| Compound | Space group | System | Functional | Remark | Result |
|---|---|---|---|---|---|
| Ag2SnSTe2 | Cm | - | revPBE0 | doubtful: the k-points may have missed a band edge, or a crossing of bands | calculated widest band gap in the vicinity of the Fermi level 1.392 eV; calculated energy gap between occupied and unoccupied states 1.392 eV |
| orthorhombic Zn3NiLa2 | Pmm2, no. 25 | point defect Cd_Zn (next to 1 Ni and 2 Zn), 1 in every 12 substituted | HSEsol | - | DOS within ~0.4 eV of EF 0.599 states/eV per atom |
| tetragonal Mn2LaGeSi(100) | I4mm, no. 107 | 4.0 Å thick film | hybrid DFT (HSE06) | doubtful | work function φ 3.43 eV |
| SbP | R3m | neutral P vacancy, 32-atom cell | r2SCAN+D3(BJ) | - | calculated energy gap between occupied and unoccupied states 0.000 eV |
| rhombohedral Sn2AsTe(11-20) | R3m, no. 160 | 6.1 Å thick film | hybrid DFT (HSE06) | doubtful: it includes the strain energy of another functional's geometry | surface energy per unit area 0.34 J/m^2 |
| monoclinic Sc4S5Se | C2/m, no. 12 | - | DFT (r2SCAN) | - | calculated widest band gap in the vicinity of the Fermi level 0.441 eV; calculated energy gap between occupied and unoccupied states 0.441 eV |
| rhombohedral Y2MgSiO6 | R-3, no. 148 | point defect Mg_Y^0, 40-atom supercell | hybrid DFT (HSE06) | - | calculated widest band gap in the vicinity of the Fermi level 7.016 eV; calculated energy gap between occupied and unoccupied states 0.000 eV |
| tetragonal AlPd2Pt | I4/mcm, no. 140 | point defect Ga_Pt, 1 in every 8 substituted | DFT (r2SCAN) | - | DOS within ~0.4 eV of EF 0.441 states/eV per atom |
| tetragonal Fe5Cr2 | I4/mmm, no. 139 | - | MEAM (force field) | - | elastic constant C44 109.5 GPa; Poisson's ratio (Voigt–Reuss–Hill average) 0.290; longitudinal wave velocity of the polycrystalline aggregate 6.151 km/s; transverse sound velocity vt of the polycrystalline aggregate 3.347 km/s; ΘD (elastic) 488.4 K |
| tetragonal Bi2Ba5O2 | P4/mmm, no. 123 | point defect Sn_Bi (12-fold site), 1 in every 8 substituted | DFT-PBEsol | doubtful | net spin magnetisation per cell 0.231 Bohr magnetons; maximum local spin moment 0.090 Bohr magnetons |
| tetragonal In4ZrSc5(110) | P4/mmm, no. 123 | 7.0 Å thick film | DFT (LDA) | - | calculated bandgap 0.00 eV |
| tetragonal CuIrO4(110) | I41md, no. 109 | 4.4 Å thick film | DFT (r2SCAN) | - | work function φ 7.14 eV |
| triclinic Hg2Cd3STe4 | P1, no. 1 | - | hybrid DFT (HSE06) | - | mean atomic volume 33.2 Å^3/atom |
| orthorhombic RhIr5(110) | Amm2, no. 38 | 3.5 Å thick film | hybrid DFT (HSE06) | - | calculated bandgap 0.00 eV |
| Ga3PSb2 | Pmm2 | Te substituting for Sb (site 3 of 3), 1 in 8 | hybrid DFT (HSE06) | doubtful | substitution energy E_sub 0.40 eV |
| V3Ni2 | Fmmm | - | DFT (r2SCAN) | - | DOS within ~0.4 eV of EF 0.901 states/eV per atom |
| trigonal SnCuSb(11-20) | P3m1, no. 156 | 6.1 Å thick film | DFT-PBEsol | - | work function φ 4.39 eV |
| hexagonal Mg4Ca3 | P63/m, no. 176 | point defect Ca_i^0, 28-atom supercell | AM05 | - | DOS within ~0.4 eV of EF 0.786 states/eV per atom |
| NaAg3Al2B2S8 | C2 | - | DFT-PBEsol | - | orientationally averaged effective hole mass (harmonic average) 1.187 mₑ; 50th-percentile optical transition energy 5.835 eV |
| rhombohedral Al3GaPSb3(11-20) | R3m, no. 160 | 4.2 Å thick film | DFT (r2SCAN) | - | calculated minimum vertical band gap 2.038 eV |
| orthorhombic Ni4PtCo2 | Imm2, no. 44 | - | EAM (force field) | - | bulk modulus B 186 GPa |
| Bi3As5Te6 | Pm | - | DFT-PBEsol | - | mean Bi–neighbor distance (3 nearest neighbors) 2.899 Å; mean As–neighbor distance (3 nearest neighbors) 2.824 Å |
| monoclinic Cu4Au2Pt3(100) | C2/m, no. 12 | 12.0 Å thick film | DFT-PBEsol | - | work function φ 4.96 eV |
| orthorhombic SnTe5 | Cmcm, no. 63 | - | sX-LDA | - | calculated bandgap 0.00 eV |
| rhombohedral SnZn3Y4(10-10) | R-3m, no. 166 | 7.3 Å thick film | DFT-PBEsol | - | DOS within ~0.2 eV of EF 0.934 states/eV per atom |
| tetragonal NiTeO | P4/nmm, no. 129 | point defect Al_Ni, 1 in every 8 substituted | HISS | - | DOS within ~0.4 eV of EF 0.116 states/eV per atom; spin polarization ratio near the Fermi energy -3.15 %; maximum local spin moment 1.744 Bohr magnetons |
| orthorhombic CrB4 | Pnnm, no. 58 | - | hybrid DFT (HSE06) | - | calculated bandgap 0.00 eV |
| Sc4SbTeSe2 | P2/m | - | r2SCAN-L | - | DOS within ~0.4 eV of EF 0.574 states/eV per atom |
| hexagonal Au2Sb | P63/mmc, no. 194 | point defect Si_Sb, 1 in every 8 substituted | r2SCAN+D3(BJ) | - | DOS within ~0.4 eV of EF 0.352 states/eV per atom |
| Zr2InN | P63/mmc | Se substituting for N, 1 in 8 | hybrid DFT (HSE06) | - | DOS within ~0.4 eV of EF 0.340 states/eV per atom |
| tetragonal BiAu2Y2(101) | P4/mbm, no. 127 | 10.3 Å thick film | r2SCAN+rVV10 | - | DOS within ~0.2 eV of EF 0.554 states/eV per atom |
| TeP2O6ClF | P3 | - | HSE06+D3 | doubtful: two programs disagree under rev-vdW-DF2 | length of lattice vector c 8.089 Å |